DFT results

Formula, Space group, Functional, Result
monoclinic Zr₃Zn₄In₂, "C2/m, no. 12", r²SCAN, ρ × λ (worst axis) 28.8 ×10⁻¹⁶ Ω m²
tetragonal Y₄HfIr₅, "P4/mmm, no. 123", r²SCAN, ρ × λ (worst axis) 25.9 ×10⁻¹⁶ Ω m²
NbNi6Zn5, P2/m, r²SCAN, ρ × λ (worst axis) 27.5 ×10⁻¹⁶ Ω m²
hexagonal Mn₄NiAuN₂, "P6̄m2, no. 187", r²SCAN, ρ × λ (worst axis) 42.7 ×10⁻¹⁶ Ω m²
tetragonal La₃MgAg₂, "P4/mmm, no. 123", r²SCAN, ρ × λ (worst axis) 19.1 ×10⁻¹⁶ Ω m²; spin polarization of the current -7 %
rhombohedral PtIrTe₆, "R3̄, no. 148", r2SCAN+rVV10, ρ × λ (worst axis) 36.3 ×10⁻¹⁶ Ω m²
orthorhombic Sc₃ZnO, "Cmcm, no. 63", r²SCAN, ρ × λ (worst axis) 136 ×10⁻¹⁶ Ω m²
tetragonal Sr₂MgPd₄In₃, "P4̄m2, no. 115", r²SCAN, ρ × λ (worst axis) 23.6 ×10⁻¹⁶ Ω m²